Task: estimate the r2SCAN meta-GGA result for an O atom (bonded to 4 Zn; 3.01 Å from the defect) at interstitial H (charge -1; as H on metal; nearest metals Zn at 1.6 Å, Zn at 1.7 Å, Zn at 2.9 Å, Zn at 3.2 Å and Zn at 3.2 Å) in amorphous In-Zn oxide (In:Zn = 1:5) (remark: such values missed their lab check; a learned potential made the glass; usually not the lowest form at this charge; includes a lasting rearrangement of the glass).
Answer: oxygen-17 quadrupolar coupling C_Q 1.52 MHz and electric field gradient asymmetry parameter 0.86

Q: What does HSE06 on r2SCAN geometries give for an O atom (bonded to 2 In and 2 Zn; 3.30 Å from the defect) at an O vacancy (charge +2; the missing O was bonded to 1 In and 3 Zn; nearest metals Zn at 2.1 Å, Zn at 2.1 Å, In at 2.5 Å, Zn at 2.8 Å and In at 3.3 Å) in amorphous In-Zn-O with In:Zn = 1:3 (remark: such values missed their lab check; a learned potential made the glass)?
A: The oxygen-17 quadrupolar coupling C_Q is -2.54 MHz.

Q: What does LAK on r2SCAN geometries give for an O atom (bonded to 3 In and 1 Zn; 3.69 Å from the defect) at two interstitial H from a split H2 (charge 0; as one H on metal and a hydroxyl; the metals nearest to either H are Zn at 1.7 Å, Zn at 1.8 Å, In at 2.7 Å, Zn at 2.7 Å and Zn at 2.7 Å) in a-InGaZnO (In:Ga:Zn = 5:1:6) (remark: such values missed their lab check; a learned potential made the glass)?
A: The oxygen-17 quadrupolar coupling C_Q is 2.92 MHz.

Task: estimate the LAK on r2SCAN geometries result for an O atom (of a hydroxyl; neighbours Zn at 2.01 Å (which has 4 O), Ga at 2.01 Å (5 O); H at 0.966 Å; 0.97 Å from the defect) at interstitial H (charge +1; as a hydroxyl; nearest metals Ga at 2.4 Å, Ga at 2.4 Å, Zn at 2.4 Å, Ga at 2.8 Å and Zn at 3.1 Å) in a-InGaZnO (In:Ga:Zn = 1:4:1) (remark: such values missed their lab check; a learned potential made the glass).
Answer: oxygen-17 quadrupolar coupling C_Q -6.37 MHz and electric field gradient asymmetry parameter 0.74

Q: What does r2SCAN meta-GGA give for an O atom (bonded to 1 In and 2 Ga at 1.84 to 2.15 Å) in amorphous In-Ga-Zn oxide (In:Ga:Zn = 1:2:1) (defect-free, quenched sample 6) (remark: such values missed their lab check; a learned potential made the glass)?
A: The oxygen-17 quadrupolar coupling C_Q is 4.17 MHz and the electric field gradient asymmetry parameter is 0.38.

Task: estimate the HSE06 on r2SCAN geometries result for an O atom (bonded to 1 Ga and 3 Zn at 1.88 to 2.14 Å) in amorphous Ga-Zn-O with Ga:Zn = 1:1 (quenched structure 7, no defects) (remark: such values missed their lab check; a learned potential made the glass; the sign means little, as η is near 1).
Answer: oxygen-17 quadrupolar coupling C_Q 1.73 MHz

Task: estimate the r2SCAN meta-GGA result for an O atom (bonded to 2 In and 1 Ga; 3.04 Å from the defect) at an O vacancy (charge 0; the missing O was bonded to 3 In and 1 Ga; nearest metals In at 1.6 Å, In at 2.0 Å, Ga at 2.4 Å, In at 2.4 Å and In at 3.7 Å) in amorphous In-Ga-O with In:Ga = 1:1 (remark: such values missed their lab check; a learned potential made the glass).
Answer: oxygen-17 quadrupolar coupling C_Q 5.19 MHz and electric field gradient asymmetry parameter 0.51

Task: estimate the r2SCAN meta-GGA result for an O atom (bonded to 3 Ga at 1.85 to 1.97 Å) in amorphous In-Ga-O with In:Ga = 1:5 (quenched structure 5, no defects) (remark: such values missed their lab check; a learned potential made the glass; the sign means little, as η is near 1).
Answer: oxygen-17 quadrupolar coupling C_Q -4.57 MHz and electric field gradient asymmetry parameter 0.94

Q: What does r2SCAN meta-GGA give for an O atom (bonded to 3 In and 1 Ga; 3.83 Å from the defect) at interstitial H (charge +1; as a hydroxyl; nearest metals In at 2.4 Å, In at 2.6 Å, Ga at 2.8 Å, In at 2.8 Å and In at 3.0 Å) in amorphous In-Ga oxide (In:Ga = 3:1) (remark: such values missed their lab check; a learned potential made the glass; includes a lasting rearrangement of the glass)?
A: The oxygen-17 quadrupolar coupling C_Q is 3.07 MHz and the electric field gradient asymmetry parameter is 0.48.

Q: What does r2SCAN meta-GGA give for an O atom (bonded to 1 In, 2 Ga and 1 Zn at 1.89 to 2.31 Å) in amorphous In-Ga-Zn oxide (In:Ga:Zn = 1:1:4) (defect-free, quenched sample 5) (remark: such values missed their lab check; a learned potential made the glass; the sign means little, as η is near 1)?
A: The oxygen-17 quadrupolar coupling C_Q is 1.56 MHz and the electric field gradient asymmetry parameter is 0.93.

Q: What does r2SCAN meta-GGA give for an O atom (bonded to 1 In and 3 Zn at 1.94 to 2.30 Å) in amorphous In-Zn-O with In:Zn = 2:1 (quenched structure 6, no defects) (remark: such values missed their lab check; a learned potential made the glass)?
A: The oxygen-17 quadrupolar coupling C_Q is -2.80 MHz and the electric field gradient asymmetry parameter is 0.47.

Q: What does HSE06 on r2SCAN geometries give for an O atom (bonded to 3 Ga; 2.99 Å from the defect) at an O vacancy (charge 0; the missing O was bonded to 1 In and 2 Ga; nearest metals Ga at 1.7 Å, In at 1.8 Å, Ga at 2.4 Å, Ga at 3.4 Å and Ga at 3.4 Å) in amorphous In-Ga oxide (In:Ga = 1:2) (remark: such values missed their lab check; a learned potential made the glass; it may ionize in a larger cell)?
A: The oxygen-17 quadrupolar coupling C_Q is 6.25 MHz.

Q: What does r2SCAN meta-GGA give for an O atom (bonded to 1 Ga and 2 Zn at 1.80 to 1.91 Å) in amorphous Ga-Zn oxide (Ga:Zn = 1:2) (defect-free, quenched sample 5) (remark: such values missed their lab check; a learned potential made the glass; the sign means little, as η is near 1)?
A: The oxygen-17 quadrupolar coupling C_Q is 5.27 MHz and the electric field gradient asymmetry parameter is 0.91.

Q: What does LAK on r2SCAN geometries give for an O atom (bonded to 4 In; 2.61 Å from the defect) at interstitial H (charge +1; as a hydroxyl; nearest metals In at 2.5 Å, In at 2.6 Å, In at 2.6 Å, In at 2.8 Å and In at 3.1 Å) in a-InGaZnO (In:Ga:Zn = 10:1:1) (remark: such values missed their lab check; a learned potential made the glass; includes a lasting rearrangement of the glass)?
A: The oxygen-17 quadrupolar coupling C_Q is -3.42 MHz.

Q: What does LAK on r2SCAN geometries give for an O atom (neighbours Ga at 1.82 Å (which has 4 O), Zn at 1.92 Å (4 O), In at 2.10 Å (4 O); 2.59 Å from the defect) at an O vacancy with one H 2.1 Å away (charge -1; as H on metal; the missing O was bonded to 2 In, 1 Ga and 1 Zn; the metals nearest to the vacant site are In at 1.3 Å, In at 2.1 Å, Ga at 2.3 Å, Zn at 2.7 Å and Ga at 3.4 Å) in amorphous InGaZnO4 (cooled at 3 K/ps) (remark: such values missed their lab check; a learned potential made the glass; metals trap two of the electrons, and in HSE06 such forms are almost never as stable as charge +1)?
A: The oxygen-17 quadrupolar coupling C_Q is 4.44 MHz and the electric field gradient asymmetry parameter is 0.57.

Q: What does LAK on r2SCAN geometries give for an O atom (bonded to 2 In and 2 Ga; 3.22 Å from the defect) at an O vacancy holding two H (charge 0; as two H on metals; the missing O was bonded to 1 In and 2 Ga; nearest metals Ga at 2.1 Å, In at 2.1 Å, Ga at 2.4 Å, Ga at 3.2 Å and In at 3.7 Å) in amorphous In-Ga-Zn oxide (In:Ga:Zn = 3:2:1) (remark: such values missed their lab check; a learned potential made the glass)?
A: The oxygen-17 quadrupolar coupling C_Q is 3.27 MHz.

Task: estimate the LAK on r2SCAN geometries result for an O atom (bonded to 1 Ga and 2 Zn; 3.14 Å from the defect) at an O vacancy holding one H (charge +1; as H on metal; the missing O was bonded to 2 Ga and 1 Zn; nearest metals Ga at 1.8 Å, Zn at 2.0 Å, Ga at 2.8 Å, Zn at 3.3 Å and Ga at 3.5 Å) in amorphous In-Ga-Zn oxide (In:Ga:Zn = 1:3:2) (remark: such values missed their lab check; a learned potential made the glass; includes a lasting rearrangement of the glass; the sign means little, as η is near 1).
Answer: oxygen-17 quadrupolar coupling C_Q 3.37 MHz

Q: What does r2SCAN meta-GGA give for an O atom (bonded to 2 Ga and 1 Zn at 1.83 to 2.13 Å) in amorphous Ga-Zn-O with Ga:Zn = 2:1 (quenched structure 3, no defects) (remark: such values missed their lab check; a learned potential made the glass; the sign means little, as η is near 1)?
A: The oxygen-17 quadrupolar coupling C_Q is -4.77 MHz and the electric field gradient asymmetry parameter is 0.90.

Task: estimate the LAK on r2SCAN geometries result for an O atom (bonded to 1 Ga and 3 Zn; 2.58 Å from the defect) at interstitial H (charge +1; as a hydroxyl; nearest metals Ga at 2.4 Å, Zn at 2.5 Å, Ga at 2.7 Å, Zn at 2.8 Å and In at 2.9 Å) in a-InGaZnO (In:Ga:Zn = 1:1:2) (remark: such values missed their lab check; a learned potential made the glass).
Answer: oxygen-17 quadrupolar coupling C_Q -1.94 MHz

Task: estimate the HSE06 on r2SCAN geometries result for an O atom (bonded to 1 In and 2 Ga; 3.72 Å from the defect) at interstitial H (charge -1; as H on metal; nearest metals Ga at 1.5 Å, Ga at 2.5 Å, Ga at 2.7 Å, In at 2.9 Å and In at 3.2 Å) in amorphous In-Ga-Zn oxide (In:Ga:Zn = 2:3:1) (remark: such values missed their lab check; a learned potential made the glass; usually not the lowest form at this charge).
Answer: oxygen-17 quadrupolar coupling C_Q 5.88 MHz

Q: What does r2SCAN meta-GGA give for an O atom (bonded to 1 In and 3 Zn at 1.94 to 2.21 Å) in amorphous In-Ga-Zn oxide (In:Ga:Zn = 2:1:3) (defect-free, quenched sample 7) (remark: such values missed their lab check; a learned potential made the glass)?
A: The oxygen-17 quadrupolar coupling C_Q is -2.07 MHz and the electric field gradient asymmetry parameter is 0.63.

Task: estimate the r2SCAN meta-GGA result for an O atom (bonded to 2 In and 2 Zn at 2.03 to 2.21 Å) in amorphous In-Zn-O with In:Zn = 1:1 (quenched structure 7, no defects) (remark: such values missed their lab check; a learned potential made the glass).
Answer: oxygen-17 quadrupolar coupling C_Q -3.66 MHz and electric field gradient asymmetry parameter 0.32

Q: What does HSE06 on r2SCAN geometries give for an O atom (bonded to 3 Ga; 3.78 Å from the defect) at an O vacancy holding one H (charge -1; as H on metal; the missing O was bonded to 3 Ga; nearest metals Ga at 1.5 Å, Ga at 1.7 Å, Ga at 2.0 Å, Ga at 3.1 Å and Ga at 3.3 Å) in amorphous Ga2O3 (remark: such values missed their lab check; a learned potential made the glass; metals trap two of the electrons)?
A: The oxygen-17 quadrupolar coupling C_Q is 6.94 MHz.

Q: What does LAK on r2SCAN geometries give for an O atom (bonded to 3 In and 1 Ga; 3.37 Å from the defect) at an O vacancy holding one H (charge +1; as H on metal; the missing O was bonded to 4 In; nearest metals In at 2.1 Å, In at 2.3 Å, In at 2.5 Å, In at 2.6 Å and Ga at 3.3 Å) in amorphous In-Ga-Zn oxide (In:Ga:Zn = 4:1:1) (remark: such values missed their lab check; a learned potential made the glass)?
A: The oxygen-17 quadrupolar coupling C_Q is -2.37 MHz.

Q: What does HSE06 on r2SCAN geometries give for an O atom (bonded to 3 In and 1 Zn; 3.04 Å from the defect) at an O vacancy (charge 0; the missing O was bonded to 1 In and 2 Zn; nearest metals Zn at 1.6 Å, Zn at 1.6 Å, In at 1.8 Å, In at 3.1 Å and In at 3.6 Å) in amorphous In-Zn-O with In:Zn = 5:1 (remark: such values missed their lab check; a learned potential made the glass)?
A: The oxygen-17 quadrupolar coupling C_Q is -2.69 MHz.

Task: estimate the HSE06 on r2SCAN geometries result for an O atom (bonded to 2 In and 2 Ga; 3.64 Å from the defect) at an O vacancy holding one H (charge -1; as H on metal; the missing O was bonded to 2 In and 1 Ga; nearest metals In at 2.0 Å, In at 2.1 Å, Ga at 2.1 Å, Zn at 2.7 Å and Zn at 3.2 Å) in a-InGaZnO (In:Ga:Zn = 2:1:1) (remark: such values missed their lab check; a learned potential made the glass; it may ionize in a larger cell; metals trap two of the electrons, and in HSE06 such forms are almost never as stable as charge +1).
Answer: oxygen-17 quadrupolar coupling C_Q -2.84 MHz

Task: estimate the LAK on r2SCAN geometries result for an O atom (bonded to 3 Ga; 3.20 Å from the defect) at an O vacancy (charge 0; the missing O was bonded to 1 Ga and 2 Zn; nearest metals Ga at 1.5 Å, Zn at 1.6 Å, Zn at 2.5 Å, Ga at 3.2 Å and Ga at 3.5 Å) in amorphous Ga-Zn oxide (Ga:Zn = 5:1) (remark: such values missed their lab check; a learned potential made the glass).
Answer: oxygen-17 quadrupolar coupling C_Q 6.11 MHz

Q: What does r2SCAN meta-GGA give for an O atom (bonded to 1 In, 1 Ga and 1 Zn at 1.84 to 2.11 Å) in a-InGaZnO (In:Ga:Zn = 2:1:2) (quenched structure 5, no defects) (remark: such values missed their lab check; a learned potential made the glass)?
A: The oxygen-17 quadrupolar coupling C_Q is 5.55 MHz and the electric field gradient asymmetry parameter is 0.68.

Q: What does LAK on r2SCAN geometries give for an O atom (bonded to 4 In; 2.56 Å from the defect) at an O vacancy holding one H (charge +1; as H on metal; the missing O was bonded to 4 In; nearest metals In at 2.2 Å, In at 2.2 Å, In at 2.5 Å, In at 2.6 Å and Ga at 3.6 Å) in amorphous In-Ga-O with In:Ga = 2:1 (remark: such values missed their lab check; a learned potential made the glass)?
A: The oxygen-17 quadrupolar coupling C_Q is 3.37 MHz.

Q: What does r2SCAN meta-GGA give for an O atom (bonded to 3 In; 3.13 Å from the defect) at interstitial H (charge -1; as H on metal; nearest metals In at 1.9 Å, In at 2.0 Å, In at 2.8 Å, In at 3.3 Å and In at 3.6 Å) in amorphous In2O3 (remark: such values missed their lab check; a learned potential made the glass; usually not the lowest form at this charge)?
A: The oxygen-17 quadrupolar coupling C_Q is 5.00 MHz and the electric field gradient asymmetry parameter is 0.33.

Q: What does HSE06 on r2SCAN geometries give for an O atom (bonded to 4 Zn; 3.14 Å from the defect) at an O vacancy holding two H (charge +2; as one H on metal and a hydroxyl; the missing O was bonded to 1 In and 3 Zn; nearest metals Zn at 1.7 Å, In at 1.9 Å, Zn at 2.2 Å, Zn at 2.7 Å and In at 3.3 Å) in amorphous In-Zn-O with In:Zn = 1:2 (remark: such values missed their lab check; a learned potential made the glass; the sign means little, as η is near 1)?
A: The oxygen-17 quadrupolar coupling C_Q is 2.47 MHz.

Q: What does LAK on r2SCAN geometries give for an O atom (bonded to 2 In, 1 Ga and 1 Zn; 3.38 Å from the defect) at an O vacancy with one H 2.1 Å away (charge -1; as H on metal; the missing O was bonded to 1 In and 3 Zn; the metals nearest to the vacant site are Zn at 1.6 Å, Zn at 1.9 Å, In at 2.0 Å, Zn at 2.7 Å and Zn at 3.3 Å) in a-InGaZnO (In:Ga:Zn = 3:1:1) (remark: such values missed their lab check; a learned potential made the glass; it may ionize in a larger cell; metals trap two of the electrons, and in HSE06 such forms are almost never as stable as charge +1)?
A: The oxygen-17 quadrupolar coupling C_Q is -2.18 MHz.